Computed values

formula & functional & remark & result \\
\hline
amorphous 70.1SiO$_{2}$·16.2Y$_{2}$O$_{3}$·8.4B$_{2}$O$_{3}$·5.2Al$_{2}$O$_{3}$ & r²SCAN+rVV10 & a learned potential made the glass & mass density 3.110 g/cm3; Young's modulus (Y) 69.7 GPa; average cation coordination 4.45; average nearest-neighbor bond length 1.853 Å; formation energy -3.14 eV/atom \\
amorphous 75.1ZnO·19WO$_{3}$·5.8In$_{2}$O$_{3}$ & r²SCAN with HSE06's shift & a learned potential made the glass & RI at 633 nm 2.042 \\
a-Ge$_{29}$As$_{5}$Se$_{66}$ & r²SCAN with HSE06's shift & a learned potential made the glass & RI at 1550 nm 2.489 \\
amorphous 58.3SiO$_{2}$·37.5MgO·4.2Al$_{2}$O$_{3}$ & DFT (r2SCAN) & a learned potential made the glass & static dielectric constant ε$_{0}$ 6.19 \\
amorphous 71SiO$_{2}$·19.4P$_{2}$O$_{5}$·9.7K$_{2}$O & DFT (r2SCAN) & a learned potential made the glass & static dielectric constant ε$_{0}$ 4.77 \\
a-Si$_{9}$B$_{39}$C$_{27}$N$_{25}$ (ρ = 2.961 g/cm³) & r²SCAN with HSE06's shift & a learned potential made the glass; this method failed a lab check: refractive index & RI at 633 nm 2.799 \\
a-Ge$_{32}$P$_{12}$Te$_{18}$S$_{38}$ & r²SCAN with HSE06's shift & a learned potential made the glass; this method failed a lab check: Tauc gap, between like materials & calculated Tauc gap 1.06 eV \\
a-Ca$_{68}$Ti$_{20}$Mg$_{12}$ & DFT (r2SCAN) & a learned potential made the glass & mass density 1.844 g/cm3; ⟨CN⟩ 12.2; average nearest-neighbor bond length 3.660 Å; formation energy 0.153 eV/atom \\